First-principles data

| formula | symmetry | theory | remark | formation energy [eV/atom] |
|---|---|---|---|---|
| TaV4S8 | C2/m | AM05 | doubtful: it includes the strain energy of another functional's geometry | -0.94 |
| ordered Zn0.5Cd0.5Se | Pmn21 | PET-MAD-S 1.6 (machine-learned potential) | - | -0.75 |
| BaNb2O6 | Pbam | DFT-LDA | doubtful: it includes the strain energy of another functional's geometry | -3.13 |
| FeCoPd2 | I4/mmm | HSE06 hybrid DFT | doubtful: it includes the strain energy of another functional's geometry | -0.35 |
| Pb3SeTe2 | C2/c | mBEEF | doubtful: it includes the strain energy of another functional's geometry | -0.44 |
| Ta5Ti2C7 | R-3m | r2SCAN meta-GGA | - | -0.84 |
| Sc4Sb3Te | Cmmm | DFT (PBEsol) | - | -1.05 |
| Cd2ZnS3 | Cc | TM | doubtful: it includes the strain energy of another functional's geometry | -0.65 |